Simulation summary

formula	space group	case	theory	remark	result	lab value
Li2CuBi	Fm-3m	-	PBE	-	electronic density of states near the Fermi level (within about 0.2 eV) 0.343 states/eV per atom; mean magnitude of the group velocity on the Fermi surface 7.026 10⁵ m/s; single-crystal elastic constant C11 44.33 GPa; single-crystal elastic constant C12 44.19 GPa; single-crystal elastic constant C44 41.71 GPa	-
MoVS2Se2	#156	-	LDA	doubtful: the average over energy may be far from the value at the Fermi level itself, and can even change the other way	electronic density of states near the Fermi level (within about 0.2 eV) 0.562 states/eV per atom; near-EF spin polarization -24.52 %	-
WTi3Si3Ge	#6	biaxially strained by +2.4% in the (001) plane, cell otherwise fixed	RPBE+SOC	-	electronic density of states near the Fermi level (within about 0.2 eV) 0.595 states/eV per atom	-
Li2VTe2	#115	fixed Li2VSe2 cell	PBE	-	electronic density of states near the Fermi level (within about 0.2 eV) 0.494 states/eV per atom; near-EF spin polarization 95.09 %; largest atomic spin magnetic moment 2.478 μ_B	-
scandium nitride	#225	fixed NbN cell	AM05	-	electronic density of states near the Fermi level (within about 0.2 eV) 0.037 states/eV per atom; Voigt–Reuss–Hill shear modulus 191.6 GPa; isotropic Young's modulus in the Voigt–Reuss–Hill (VRH) scheme 463.4 GPa; single-crystal elastic constant C11 551.8 GPa; single-crystal elastic constant C12 123.0 GPa; single-crystal elastic constant C44 177.7 GPa	-
WMo3N4	#187	uniaxial strain ε = +3% along [1-100]	r²SCAN+rVV10	-	electronic density of states near the Fermi level (within about 0.2 eV) 0.345 states/eV per atom	-
SrCaTa2O6	P4/mmm	-	PBE	-	electronic density of states near the Fermi level (within about 0.2 eV) 0.246 states/eV per atom; Voigt–Reuss–Hill shear modulus 67.70 GPa; isotropic Young's modulus in the Voigt–Reuss–Hill (VRH) scheme 181.0 GPa; single-crystal elastic constant C11 385.1 GPa; single-crystal elastic constant C12 83.52 GPa; single-crystal elastic constant C13 87.22 GPa	-
YGa3N4	#65	-	PBE	doubtful	electronic density of states near the Fermi level (within about 0.2 eV) 0.051 states/eV per atom	-
CaCuOS	#63	-	PBEsol	-	electronic density of states near the Fermi level (within about 0.2 eV) 0.596 states/eV per atom	-
RbHgBr3	#221	-	PBEsol	-	electronic density of states near the Fermi level (within about 0.2 eV) 0.147 states/eV per atom	-
face-centered cubic antimony	-	-	vdW-DF-C09	-	electronic density of states near the Fermi level (within about 0.2 eV) 0.703 states/eV per atom; mean magnitude of the group velocity on the Fermi surface 13.61 10⁵ m/s	-
SrVBi2	#139	-	PBE	-	electronic density of states near the Fermi level (within about 0.2 eV) 0.474 states/eV per atom; near-EF spin polarization 62.68 %; largest atomic spin magnetic moment 3.089 μ_B	-
Pt2GeSi	#26	+0.75% (001) biaxial strain	PBEsol	-	electronic density of states near the Fermi level (within about 0.2 eV) 0.256 states/eV per atom	-
ReSSe	#187	-	LDA	-	electronic density of states near the Fermi level (within about 0.2 eV) 0.768 states/eV per atom	-
CsBaSb4	#6	+0.5% (100) biaxial strain	PBE	-	electronic density of states near the Fermi level (within about 0.2 eV) 0.306 states/eV per atom; elastic strain energy 0.227 meV/atom; avg. in-plane stress (+ = tension) 0.165 GPa	-
Sn7Ge	#215	biaxially strained by +1.5% in the (110) plane, cell otherwise fixed	r2SCAN	-	electronic density of states near the Fermi level (within about 0.2 eV) 0.068 states/eV per atom	-
CoPdNi2	R3m	-	PBEsol	-	electronic density of states near the Fermi level (within about 0.2 eV) 1.344 states/eV per atom; mean magnitude of the group velocity on the Fermi surface 2.751 10⁵ m/s; near-EF spin polarization -72.55 %; largest atomic spin magnetic moment 1.876 μ_B	-
C54 TiSi2	Fddd	-	r2SCAN	-	electronic density of states near the Fermi level (within about 0.2 eV) 0.346 states/eV per atom; melting temperature 1780 K	melting point 1460 °C
HgPbO3	#155	biaxially strained by +2% in the (0001) plane, cell otherwise fixed	PBE	doubtful	electronic density of states near the Fermi level (within about 0.2 eV) 0.150 states/eV per atom	-
L12 Fe3Pt	#221	at p = 3 GPa	r2SCAN	-	electronic density of states near the Fermi level (within about 0.2 eV) 0.985 states/eV per atom; near-EF spin polarization -68.80 %; largest atomic spin magnetic moment 3.032 μ_B	Fe3Pt (Cu3Au type, Pm-3m) at ambient pressure: ordered moment 2.7 μB (for Fe, 4.2 K, atomically ordered)
MnSSe	P2/m	-	TPSS	-	electronic density of states near the Fermi level (within about 0.2 eV) 0.414 states/eV per atom; near-EF spin polarization -21.72 %; largest atomic spin magnetic moment 2.826 μ_B	-
InAuSb2	R3m	-	rSCAN	-	electronic density of states near the Fermi level (within about 0.2 eV) 0.626 states/eV per atom; mean magnitude of the group velocity on the Fermi surface 6.047 10⁵ m/s	-
In3Al2AsSb4	R3m	-	PBEsol	doubtful	electronic density of states near the Fermi level (within about 0.2 eV) 0.030 states/eV per atom	-
RhAuPb4	#97	uniaxial strain ε = +1.6% along [110]	PBEsol	-	electronic density of states near the Fermi level (within about 0.2 eV) 0.520 states/eV per atom; elastic strain energy 1.057 meV/atom; σ (uniaxial, tension positive) 0.932 GPa	-
IrRh2Al	#123	-	PBE	doubtful	electronic density of states near the Fermi level (within about 0.2 eV) 0.947 states/eV per atom	-
PbSi3C2Ge2	#25	-	PBE	-	electronic density of states near the Fermi level (within about 0.2 eV) 0.190 states/eV per atom	-
RhCo4Ag	#174	-	PBE	-	electronic density of states near the Fermi level (within about 0.2 eV) 0.835 states/eV per atom; near-EF spin polarization -68.45 %; largest atomic spin magnetic moment 1.792 μ_B	-
cuprostibite (dicopper antimonide)	-	under uniaxial strain of -1.5% in the [110] direction, other dimensions fixed	PBEsol	-	electronic density of states near the Fermi level (within about 0.2 eV) 0.282 states/eV per atom; elastic strain energy 1.654 meV/atom; σ (uniaxial, tension positive) -2.340 GPa	-
hcp rhenium	#194	-	PBEsol	-	electronic density of states near the Fermi level (within about 0.2 eV) 0.844 states/eV per atom; mean magnitude of the group velocity on the Fermi surface 5.558 10⁵ m/s	-
TaS2	-	sheet, +3% biaxial strain in its plane	LDA	-	electronic density of states near the Fermi level (within about 0.2 eV) 0.557 states/eV per atom; elastic strain energy 21.16 meV/atom; mean in-plane 2D stress (positive = tensile) 3.390 N/m	-
MoP2	C2/m	-	PBEsol	-	electronic density of states near the Fermi level (within about 0.2 eV) 0.224 states/eV per atom	-
PbSiGe2	#156	-	PBEsol	-	electronic density of states near the Fermi level (within about 0.2 eV) 0.202 states/eV per atom	-